Computed values

When tricarbonyl(trimethylenemethane)ruthenium adsorbed on a full inhibitor layer of iodoethane (bound by EtI → C2H4* + I* + ½ H2; 2.5 per nm²), less one molecule per cell, on clean Ru(0001) (surface cell area 1.57 nm², p = 10 Pa) is calculated with transition-state theory on r2SCAN+rVV10 (remark: not checked against measurements; the inhibitors move aside, over an unknown barrier; with estimated vibrations), the log10 θ$_{eq}$ of the intact molecule at 250 °C, neglecting reactions is 0.0. We ran RPBE//r2SCAN+rVV10 on the reaction In* + 3 F* + HI(g) → In vacancy + InF2I(g) + HF(g) at a top In atom (originally bonded to 3 O and 3 F) on fluorinated bixbyite In2O3(111), with 3.4 F per nm² (1.78 nm² cell) (remark: r2SCAN+rVV10 missed its lab check on which materials etch) and found that its overall reaction energy per removed atom is 2.89 eV. When the hydrogen-silicon pair (H$_{\mathrm{i}}$–Si$_{\mathrm{Ga}}$) in gallium nitride (GaN) (charge 0, Cs symmetry, local vibrational mode: the 9th highest of 11, in a phonon gap) is calculated with DFT (r2SCAN) (remark: its lab check passed, but had no case like this), the Δω$_{harm}$ (²⁸Si→³⁰Si at defect Si) is -6.6 cm⁻¹. We ran r2SCAN+rVV10 on one Ar atom in hydrogenated amorphous silicon, with 10% H (modelled as H12Si108) (at one cell's bottleneck, in a ring of 11 Si atoms, centred 1.8 Å from the nearest atom of the undisturbed glass, closest contact Ar to H 2.40 Å) (remark: a learned potential made the glass; bonds of the glass change) and found that its length of the diffusive jump over the energy barrier is 7.3 Å, its maximum net host-atom displacement Δr$_{max}$ for the jump is 1.9 Å, its hopping barrier for that one jump from its shallower minimum, using coarser settings is 1.09 eV and its E$_m$ of that single hop from its lower-energy site (coarser settings) is 4.43 eV. When the reaction O-H* + HfCp2Cl2 → O-Hf(C5H5)2Cl* + HCl (HfCp2Cl2 = dichlorobis(cyclopentadienyl)hafnium) on amorphous WO$_3$ with 4.1 OH/nm² (model of the native oxide on W) (surface cell area 1.46 nm², p = 10 Pa) is calculated with transition-state theory on r2SCAN+rVV10 (remark: this method missed its lab check on sticking probabilities; a lower path may exist; a structure isn't fully relaxed; one patch of a glass that a learned potential made), the log₁₀ of the net reaction rate per surface site (s⁻¹) at 150 °C, side reactions ignored is 2.8, the log₁₀ of the net reaction rate per surface site (s⁻¹) at 250 °C, side reactions ignored is 1.8, the log₁₀ of the net reaction rate per surface site (s⁻¹) at 350 °C, side reactions ignored is 1.1 and the log₁₀ of the net reaction rate per surface site (s⁻¹) at 450 °C, side reactions ignored is 0.7. We ran hybrid DFT (HSE06) on N on O's site in amorphous In-Ga-Zn oxide (In:Ga:Zn = 1:2:1) (remark: a learned potential made the glass; not checked against measurements, and a related check on crystals missed) and found that its SD of the (+1/-1) CTL over sites is 0.23 eV and its width (standard deviation) of the distribution over sites of VBM-referenced (+1/-1) transition levels is 0.24 eV. We ran r2SCAN+rVV10 on wurtzite ZnO doped with 41.7% Ca on the cation sites (σ = 0, single SQS configuration, Zn$_{28}$Ca$_{20}$O$_{48}$) (remark: the same calculation in HSE06 missed its lab check) and found that its theoretical band gap E$_g$ (counting any defect levels) is 2.23 eV. We ran ωB97M-V/SMD//B3LYP-D4 on the aqueous cleavage of the Si-N bond of Si(NH2)3-NH2 (a cluster model of silicon nitride) by water (helped by HF) (3 further explicit waters, etchant at 1 mol/L, associative path) (remark: this method missed its lab check) and found that its ΔE$_{el}$(separated reactants → reactant complex) is -72.5 kJ/mol, its electronic energy of the Si–O bond-forming first transition state with respect to the separated reactants is -52.8 kJ/mol, its electronic energy of INT1 (adduct) relative to the isolated reactants is -76.5 kJ/mol, its electronic energy of the second intermediate (adduct) relative to the isolated reactants is -79.0 kJ/mol, its TS2 electronic energy (2 × H transfer, vs. free reactants) is -55.6 kJ/mol and its E$_{el}$(INT3, adduct) − E$_{el}$(separated reactants) is -80.6 kJ/mol. We ran HSE06 on r2SCAN geometries on an O atom (bonded to 1 In and 2 Ga; 2.46 Å from the defect) at an O vacancy (charge 0; the missing O was bonded to 1 In and 3 Ga; nearest metals Ga at 1.4 Å, Ga at 1.5 Å, Ga at 2.4 Å, In at 2.4 Å and Ga at 3.2 Å) in amorphous In-Ga-Zn-O (In:Ga:Zn = 1:3:2) (remark: such values missed their lab check; a learned potential made the glass) and found that its C_Q(¹⁷O) is 4.81 MHz. We ran hybrid DFT (HSE06) on a nitrogen dopant on an oxygen site (N$_{\mathrm{O}}$) in theta-alumina in No. 12 (charge 0, spin 1/2, on the O site with 3 Al at a mean 1.79 Å, about Cs symmetry, nucleus: Al with 3 O at 1.75 to 1.79 Å and 1 N at 1.82 Å, 1.82 Å from the atom with the most spin, mean of 2 alike) and found that its e²qQ/h of ²⁷Al is 5.77 MHz, its asymmetry parameter η is 0.28, its Voronoi atomic spin population ρ is 0.005 electrons, its s-orbital spin population in the atom's PAW sphere is -0.004 electrons, its local p-channel spin population (PAW-sphere projection) is -0.004 electrons and its d-projected spin magnetization within the atom's PAW sphere is 0.005 electrons. When COS adsorbed on Si(100)-(2×1), with one H on each dimer atom (coverage 0.85 per nm², reacted: its S on 1 Si, its C on 1 Si, inserted into a surface bond, and in the surface 1 Si-Si bond opened) is calculated with rev-vdW-DF2//r2SCAN+rVV10 (remark: not checked against measurements; other products may be lower), the energy change on reactive adsorption of the gas-phase molecule (negative if exothermic) is -0.31 eV. We ran ωB97M-V/C-PCM//B3LYP-D4 with no outer waters on the aqueous equilibrium [Fe(H2O)6]³⁺ + C6H5O⁻ ⇌ [Fe(C6H5O)(H2O)5]²⁺ + H2O (ligand, in any protonation state: phenolate) (remark: the same calculation in ωB97M-V/SMD missed its lab check; a ligand is largely a radical, so the oxidation state is only formal) and found that its common logarithm of the equilibrium binding constant at 25 °C is 33.1. We ran LAK on r2SCAN geometries on an O atom (bonded to 2 In and 2 Zn; 3.37 Å from the defect) at interstitial H (charge -1; as H on metal; nearest metals Zn at 1.7 Å, In at 1.8 Å, In at 3.1 Å, Zn at 3.1 Å and In at 3.3 Å) in amorphous In-Zn-O with In:Zn = 1:1 (remark: such values missed their lab check; a learned potential made the glass; usually not the lowest form at this charge; includes a lasting rearrangement of the glass; the sign means little, as η is near 1) and found that its C_Q(¹⁷O) is 3.09 MHz. When a T-phase (P42/nmc) ZrO$_2$ (112) film with 8 layers of metal ions and vacuum on both sides (top and bottom surfaces each with 3 NH$_3$ added per 37 Å², Miller indices of the 3.6 × 3.6 × 5.2 Å cell) is calculated with one-shot HSE06 on r2SCAN+rVV10 orbitals and geometries (remark: not checked against measurements; it may have no barrier to the lower form; only metastable), the surface energy γ (mean of both faces, relative to the crystal and free NH3 at 0 K) is 0.42 J m⁻², the E$_{form}$ from bulk monoclinic P21/c and free molecular NH$_3$ at 0 K is 219.2 meV per cation and the energy of adsorption on the initially bare film, per NH$_3$ (negative when energetically favoured) is -0.909 eV. We ran B2GP-PLYP-D3(BJ)//ωB97X-D3(BJ) on the gas-phase dissociative electron attachment e⁻ + GeCl(NH2)2 → Ge(NH2)2 + Cl⁻ (remark: not checked against measurements) and found that its 0 K thermochemical threshold energy is -1.52 eV. We ran r2SCAN+rVV10 on the reaction Zr-O + H2O → Zr-OH + H-O of one molecule with one Zr-O bond in ZrSiO$_4$ with an amorphous structure (one site selected for a low-lying product, d(Zr–O) = 2.02 Å, ∠Zr–O–Zr = 92° and 159° involving this bond, attacked Zr with 6 O neighbors, leaving O with 3 Zr) (remark: this method missed its lab check on reaction energies; a learned potential made the glass; other bonds change too; the search is unsure in glasses with a metal; the attacked bond doesn't fully break) and found that its reaction Gibbs energy at 25 °C and 1 bar partial pressure of each gas is -1.00 eV, its reaction Gibbs energy at 400 °C and 1 bar partial pressure of each gas is -0.37 eV and its reaction Gibbs energy at 900 °C and 1 bar partial pressure of each gas is 0.42 eV. When an ordered monolayer of the phosphonic acid C8H19O3P (R-PO(OH)2 → RPO3H* + ½ H2, R = octyl) on clean Ir(111) is calculated with rev-vdW-DF2 (remark: this kind of calculation missed its lab check), the surface coverage that minimizes the energy per molecule (out of 3.93, 4.49 and 5.24) is 3.93 molecules/nm². When the homogeneous gas reaction in which GeH$_4$ and Zn(C$_2$H$_5$)$_2$ swap ligands to yield GeH$_3$CH$_2$CH$_3$ and ZnH(C$_2$H$_5$) is calculated with CCSD(T)//ωB97X-D3(BJ) (remark: not checked against measurements), the 298 K reaction enthalpy is -4.8 kJ/mol. We ran hybrid DFT (HSE06) on wurtzite Ga0.75Sc0.25N with Y on 4.17% of the cation sites (stress-free, one quasi-random Ga34Sc12Y2N48 cell) (remark: not checked against measurements) and found that its kt² is 8.8 %. When gaseous SiFI2⁺ (cation of: fluorodiiodosilyl radical) is calculated with ωB97M-V//ωB97X-D3(BJ), the lowest-energy spin multiplicity is 1. We ran PBE0-D3(BJ)//ωB97X-D3(BJ) on an intermediate formed when Al(CH$_3$)$_2$Cl undergoes gas-phase ligand exchange with AlH$_3$ to yield AlH(CH$_3$)Cl and AlH$_2$(CH$_3$) (in the singlet state, with the new bonds and those yet to be cleaved) (remark: not checked against measurements) and found that its enthalpy minus the summed enthalpies of the isolated reactants, all at 298 K is -116.2 kJ/mol. When the gas-phase dissociation Si(OMe)3(OEt) → Si(OMe)2(OEt) + OCH3 is calculated with B2GP-PLYP-D3(BJ)//ωB97X-D3(BJ) (remark: not checked against measurements), the BDE(0 K) is 5.32 eV. When Ta on Zn's site in wurtzite ZnO in P63mc (charge +3, no free-carrier scattering, 1e20 defects/cm³) is calculated with PBEsol (partly with r2SCAN force constants) + T-matrix and Boltzmann transport (remark: the same calculation in r2SCAN missed its lab check on dopants that give free carriers; the defect's scattering is probably a little low), the average rate of phonon scattering by defects at 1.5 THz from bond-stiffness changes alone is 73 ns⁻¹, the average rate of phonon scattering by defects at 2 THz from bond-stiffness changes alone is 47 ns⁻¹, the average rate of phonon scattering by defects at 3 THz from bond-stiffness changes alone is 100 ns⁻¹ and the average rate of phonon scattering by defects at 4 THz from bond-stiffness changes alone is 93 ns⁻¹. When the gas-phase ion-pair formation e⁻ + Nb(O)H3 → Nb(O)H2⁺ (rearranged) + H⁻ + e⁻ is calculated with ωB97M-V//ωB97X-D3(BJ) (remark: not checked against measurements; a ground state's spin is unsure), the 0 K thermochemical threshold energy is 9.98 eV. When the reaction Mg* + 2 Cl* + 2 HNMe2(g) → Mg vacancy + Mg(NMe2)2(g) + 2 HCl(g) at a top Mg atom (originally bonded to 5 Cl) on MgCl2(10-14) (1.56 nm² cell) is calculated with rev-vdW-DF2//r2SCAN+rVV10 (remark: r2SCAN+rVV10 missed its lab check on which materials etch), the overall reaction energy per removed atom is 6.15 eV. We ran r2SCAN with semicore states on a Zn atom (bonded to 4 O at 1.93 to 2.03 Å) in amorphous In-Ga-Zn-O (In:Ga:Zn = 1:1:4) (non-defective cell, melt-quench realization 4) (remark: such values missed their lab check; a learned potential made the glass) and found that its ⁶⁷Zn quadrupole coupling C_Q (eQV_zz/h) is -13.7 MHz. When CHC adsorbed on Co(0001) is calculated with rev-vdW-DF2, the minimum adsorbate–surface C–Co distance is 1.83 Å, the C–C bond distance in the adsorbate is 1.37 Å and the C–H bond length in the adsorbate is 1.10 Å. We ran HSE06 on r2SCAN geometries on a Zn atom (bonded to 4 O at 1.91 to 2.05 Å) in amorphous In-Zn-O with In:Zn = 1:3 (non-defective cell, melt-quench realization 1) (remark: such values missed their lab check; a learned potential made the glass) and found that its ⁶⁷Zn quadrupole coupling C_Q (eQV_zz/h) is 22.0 MHz. When the reaction Mo(C6H6)2 → C12H11Mo* + H* (by C-H scission) on pristine C54-TiSi$_2$(001) (A = 1.57 nm² per cell) is calculated with r2SCAN+rVV10 (remark: not checked against measurements; a structure isn't fully relaxed; the slab has a lower form), the reaction energy from the separated reactants to the adsorbed products is -2.80 eV. When the gas-phase dissociation Sc(vinyl)Cl2 → ScCl2 + C2H3 is calculated with ωB97M-V//ωB97X-D3(BJ) (remark: not checked against measurements; unsure, as CCSD(T) disagrees), the BDE(0 K) is 3.51 eV. When site-exchange disorder in Cu$_3$Al intermetallic in No. 59 (long-range atomic order 0.75, ordered limit 1, random limit 0) is calculated with LDA on PBEsol geometries, the electronic density of states at the Fermi energy, N(E$_F$) is 0.32 states/(eV atom) and the excess energy per atom over the defect-free crystal is 0.036 eV atom⁻¹. We ran DFT (r2SCAN) on an indium dopant on a gallium site (In$_{\mathrm{Ga}}$) in gallium phosphide (GaP) (ground-state configuration in each charge state) (remark: not checked against measurements) and found that its Ω$_{rel}$ at q = 0 is 10.0 Å^3, its biaxial strain coefficient of the formation energy, (001) plane, tensile strain positive, charge state q = 0 is -63 meV/% and its dE_f/dε (uniaxial stress ∥ [110], tensile ε > 0, q = 0) is -31 meV/%.